| compound | space group | system | theory | formation energy from the elements [eV per atom] | experiment |
|---|---|---|---|---|---|
| Hf3PdH2 | Pmmm | - | r2SCAN | -0.51 | - |
| Rh2TaSn | I4/mmm | - | r2SCAN | -0.48 | - |
| CsTlTe3 | Imm2 | - | r2SCAN+rVV10 | -0.54 | - |
| ordered Sn0.5Ge0.5Se | R-3m | - | r2SCAN+rVV10 | -0.29 | - |
| ScRh3B2 | P6_222 | no spin | r2SCAN | -0.70 | - |
| ZnAs2O3Cl2 | P2_12_12_1 | - | r2SCAN+D4 | -1.33 | - |
| As2Te3 | P21/c | - | r2SCAN | 0.01 | As2Te3 (C2/m): formation enthalpy -37.656 kJ/mol, or -0.078056 eV/atom (298.15 K) |
| H4BN | Amm2 | - | r2SCAN+rVV10 | -0.41 | - |
| Na3AlP2 | Ibam | - | r2SCAN | -0.66 | - |
| LiSr2CuH6 | I4/mmm | - | r2SCAN | -0.48 | - |
| La2BiO4Cl | P4mm | - | r2SCAN | -2.90 | - |
| TlLaCd3Se5 | P3m1 | - | r2SCAN+rVV10 | -1.08 | - |
| brucite Mg(OH)2 | P-3m1 | - | r2SCAN | -1.87 | formation enthalpy -924.5 kJ/mol (brucite, 298 K, calorimetry) |
| Ba5Zr3Ti2O15 | R-3m | - | r2SCAN | -3.52 | - |
| KLiTe | P4/nmm | - | r2SCAN | -1.27 | - |
| Mg2ZnF6 | P42/mnm | - | r2SCAN | -3.42 | - |
| La2Pd6B | P4/mmm | - | r2SCAN | -0.71 | - |
| LuGaSiO5 | Pbam | - | r2SCAN | -2.96 | - |
| RaPd2Cd2 | I4/mmm | - | r2SCAN | -0.46 | - |
| K6PtTe2 | Fm-3m | - | PBE | -0.46 | - |
| CsZrBrCl6 | C2/m | - | r2SCAN+rVV10 | -1.76 | - |
| WMoO6 | Pc | - | r2SCAN+rVV10 | -2.21 | - |
| La4O5S | P-3m1 | - | r2SCAN | -3.57 | - |
| FeRuSi | P-3m1 | - | PBE | -0.38 | - |
| NaHgCl | P4/nmm | - | r2SCAN+rVV10 | -1.28 | - |
| YbYSn4 | Amm2 | - | r2SCAN | -0.57 | - |
| Li2SeCl6 | P-31m | - | r2SCAN+rVV10 | -1.22 | - |
| TlSbO3 | P-31c | - | r2SCAN | -1.40 | - |
| LiCoAl2 | Fm-3m | - | r2SCAN | -0.31 | - |
| CaPbS2 | R-3m | - | r2SCAN | -1.55 | - |
| Ta2BSe2 | P-3m1 | - | r2SCAN+rVV10 | -0.91 | - |
| Li4CuCl5 | Cmmm | - | r2SCAN+rVV10 | -1.79 | - |